First-principles data

five-coordinate site of α-AlF3(01-12), reaction Al* + 3 F* + 3 HCl(g) → Al vacancy + AlCl3(g) + 3 HF(g) at a top Al atom (originally bonded to 5 F), 1.92 nm² cell
functional: ωB97M-V//r2SCAN+rVV10
remark: r2SCAN+rVV10 missed its lab check on which materials etch
overall energy of reaction per atom etched: 6.12 eV